{"compound": "orthorhombic Ba₃AuIn", "space_group": "Fmmm", "method": "r²SCAN", "electrons per atom (filled shells, Ba 5p)": 6.0, "band centre from the Fermi level (filled shells, Ba 5p) [eV]": -14.38, "electrons per atom (filled shells, Au 5d)": 9.8, "band centre from the Fermi level (filled shells, Au 5d) [eV]": -4.67, "electrons per atom (filled shells, In 5s)": 1.5, "band centre from the Fermi level (filled shells, In 5s) [eV]": -4.94}
{"compound": "NiPd3", "space_group": "I4/mmm", "method": "r²SCAN", "electrons per atom (filled shells, Ni 3d)": 8.7, "band centre from the Fermi level (filled shells, Ni 3d) [eV]": -2.04, "electrons per atom (filled shells, Pd 4d)": 9.3, "band centre from the Fermi level (filled shells, Pd 4d) [eV]": -2.87}
{"compound": "tetragonal Ti₂MnAg", "space_group": "P4/mmm", "method": "r²SCAN", "electrons per atom (filled shells, Ti 3d)": 2.9, "band centre from the Fermi level (filled shells, Ti 3d) [eV]": -1.92, "electrons per atom (filled shells, Mn 3d)": 6.0, "band centre from the Fermi level (filled shells, Mn 3d) [eV]": -1.84, "electrons per atom (filled shells, Ag 4d)": 9.8, "band centre from the Fermi level (filled shells, Ag 4d) [eV]": -5.42}
{"compound": "BaCaRh2In4", "space_group": "Amm2", "method": "r²SCAN", "electrons per atom (filled shells, Ba 5p)": 5.9, "band centre from the Fermi level (filled shells, Ba 5p) [eV]": -13.42, "electrons per atom (filled shells, Rh 4d)": 8.6, "band centre from the Fermi level (filled shells, Rh 4d) [eV]": -1.98, "electrons per atom (filled shells, In 5s)": 1.2, "band centre from the Fermi level (filled shells, In 5s) [eV]": -5.66}
{"compound": "rhombohedral SrGa₂P₂", "space_group": "R3̄m", "method": "r²SCAN", "electrons per atom (filled shells, Ga 4s)": 1.1, "band centre from the valence band top (filled shells, Ga 4s) [eV]": -7.68, "electrons per atom (filled shells, Ga 4p)": 1.9, "electrons per atom (filled shells, P 3p)": 4.1, "band centre from the valence band top (filled shells, P 3p) [eV]": -3.68}
{"compound": "orthorhombic LaZn₃In", "space_group": "Cmme", "method": "r²SCAN", "electrons per atom (filled shells, La 5d)": 2.6, "band centre from the Fermi level (filled shells, La 5d) [eV]": -1.79, "electrons per atom (filled shells, La 4f)": 0.1, "band centre from the Fermi level (filled shells, La 4f) [eV]": -1.38, "electrons per atom (filled shells, Zn 3d)": 10, "band centre from the Fermi level (filled shells, Zn 3d) [eV]": -7.28}
{"compound": "Ca2Pd3Au3", "space_group": "Pmmm", "method": "r²SCAN", "electrons per atom (filled shells, Pd 4d)": 9.6, "band centre from the Fermi level (filled shells, Pd 4d) [eV]": -2.50, "electrons per atom (filled shells, Au 5d)": 9.8, "band centre from the Fermi level (filled shells, Au 5d) [eV]": -4.57}
{"compound": "orthorhombic LaIn₂Sn₂", "space_group": "Cmcm", "method": "r²SCAN", "electrons per atom (filled shells, La 5d)": 2.4, "band centre from the Fermi level (filled shells, La 5d) [eV]": -2.43, "electrons per atom (filled shells, La 4f)": 0.2, "band centre from the Fermi level (filled shells, La 4f) [eV]": -1.18, "electrons per atom (filled shells, In 5s)": 1.2, "band centre from the Fermi level (filled shells, In 5s) [eV]": -5.02}
{"compound": "inverse spinel Mg2SnO4", "space_group": "Imma", "method": "r²SCAN", "electrons per atom (filled shells, Sn 5s)": 0.7, "band centre from the valence band top (filled shells, Sn 5s) [eV]": -5.82, "electrons per atom (filled shells, Sn 5p)": 0.9, "band centre from the valence band top (filled shells, Sn 5p) [eV]": -3.40, "electrons per atom (filled shells, O 2p)": 5.3, "band centre from the valence band top (filled shells, O 2p) [eV]": -1.77}
{"compound": "tetragonal BaHgIn₃", "space_group": "I4mm", "method": "r²SCAN", "electrons per atom (filled shells, Ba 5p)": 6.0, "band centre from the Fermi level (filled shells, Ba 5p) [eV]": -14.14, "electrons per atom (filled shells, Hg 5d)": 9.9, "band centre from the Fermi level (filled shells, Hg 5d) [eV]": -7.78, "electrons per atom (filled shells, In 5s)": 1.3, "band centre from the Fermi level (filled shells, In 5s) [eV]": -5.40}
{"compound": "orthorhombic LaPd₄Au", "space_group": "Cmmm", "method": "r²SCAN", "electrons per atom (filled shells, La 5d)": 1.8, "band centre from the Fermi level (filled shells, La 5d) [eV]": -2.87, "electrons per atom (filled shells, La 4f)": 0.2, "band centre from the Fermi level (filled shells, La 4f) [eV]": -2.14, "electrons per atom (filled shells, Pd 4d)": 9.3, "band centre from the Fermi level (filled shells, Pd 4d) [eV]": -2.54}
{"compound": "monoclinic SrRh₂Si₉", "space_group": "C2/c", "method": "r²SCAN", "electrons per atom (filled shells, Rh 4d)": 8.4, "band centre from the valence band top (filled shells, Rh 4d) [eV]": -3.51, "electrons per atom (filled shells, Si 3p)": 2.8, "band centre from the valence band top (filled shells, Si 3p) [eV]": -3.99}
{"compound": "orthorhombic CaLaCu₂Ge₄", "space_group": "Amm2", "method": "r²SCAN", "electrons per atom (filled shells, La 5d)": 2.2, "band centre from the Fermi level (filled shells, La 5d) [eV]": -2.66, "electrons per atom (filled shells, La 4f)": 0.2, "band centre from the Fermi level (filled shells, La 4f) [eV]": -1.84, "electrons per atom (filled shells, Cu 3d)": 9.7, "band centre from the Fermi level (filled shells, Cu 3d) [eV]": -3.61}
{"compound": "hexagonal ordered TaTe₀.₅Se₁.₅", "space_group": "P6̄m2", "method": "r2SCAN+rVV10", "electrons per atom (filled shells, Ta 5d)": 3.9, "band centre from the Fermi level (filled shells, Ta 5d) [eV]": -2.84, "electrons per atom (filled shells, Te 5s)": 1.8, "band centre from the Fermi level (filled shells, Te 5s) [eV]": -11.05, "electrons per atom (filled shells, Te 5p)": 4.1, "band centre from the Fermi level (filled shells, Te 5p) [eV]": -2.84}
{"compound": "tetragonal MgCu₅Al₂", "space_group": "I4₁/amd", "method": "r²SCAN", "electrons per atom (filled shells, Cu 3d)": 9.8, "band centre from the Fermi level (filled shells, Cu 3d) [eV]": -3.60, "electrons per atom (filled shells, Al 3p)": 3.1, "band centre from the Fermi level (filled shells, Al 3p) [eV]": -3.68}
{"compound": "triclinic TlCu₂SnCl₈", "space_group": "P1̄", "method": "r2SCAN+U+rVV10", "electrons per atom (filled shells, Tl 6s)": 2.0, "band centre from the valence band top (filled shells, Tl 6s) [eV]": -3.54, "electrons per atom (filled shells, Tl 6p)": 0.7, "electrons per atom (filled shells, Cu 3d)": 9.6, "band centre from the valence band top (filled shells, Cu 3d) [eV]": -2.58, "electrons per atom (filled shells, Sn 5s)": 1.1}